DFT results

| Formula | System | Theory | Remark | NQCC C_Q for ¹⁷O [MHz] | Asymmetry parameter η of the electric field gradient tensor |
|---|---|---|---|---|---|
| amorphous InGaZnO4 quenched at 270 K/ps | O atom (bonded to 1 In, 1 Ga and 1 Zn; 3.16 Å from the defect) at interstitial H (charge -1; as H on metal; nearest metals Zn at 1.6 Å, Ga at 2.4 Å, Ga at 2.6 Å, Zn at 3.3 Å and Zn at 3.4 Å) | r2SCAN | such values missed their lab check; a learned potential made the glass; usually not the lowest form at this charge; includes a lasting rearrangement of the glass | 5.13 | 0.49 |